First-principles data

transition-state theory on rev-vdW-DF2//r²SCAN+rVV10 run on clean Ru(0001), reaction [C4H9S]* + AlMe2(OiPr) → Me* + [C4H9S]AlMe(OiPr)* (AlMe2(OiPr) = isopropoxodimethylaluminium) at a full inhibitor layer of butanethiol (bound by BuSH → C4H9S* + ½ H2; 5.7 per nm²), less one molecule per cell,, in-plane cell area 1.57 nm², pressure of the gas 10 Pa (remark: not checked against measurements; from a constrained structure, not a true saddle; the top may be a constrained point on the way into the layer; with estimated vibrations) finished: base-10 logarithm of the unimolecular rate constant from the adsorbed state in s⁻¹ at 250 °C = 8.6
r²SCAN+rVV10 run on methyl-terminated OSG (SiCOH) with Me/Si ≈ 0.33 (Si30C10O55H30 cell), one Xe atom, static, min.-energy site, 1 cell, d(center–nearest atom) = 2.72 Å in pristine glass, min. contact d(Xe···H) = 3.14 Å (remark: the glass is a bond-switching model) finished: ω_harm of the guest (highest mode, fixed host) = 50 cm^-1, 2nd highest guest harmonic frequency in the frozen-host approximation = 50 cm^-1, 3rd highest harmonic frequency of the guest (host atoms fixed) = 20 cm^-1
scalar-relativistic MP2 run on Al–Br pair (neutral atoms, isolated), lowest electronic state found, relative to the separated-atom limit (remark: not checked against measurements) finished: interaction potential at an internuclear distance of 1.8 Å = -2.010 eV, interaction potential at an internuclear distance of 2 Å = -4.070 eV
r²SCAN-D4//ωB97X-D3(BJ) run on NbO(NH2)2 → NbO(NH2) + NH2 (gas phase) (remark: not checked against measurements) finished: BDE(0 K) = 4.40 eV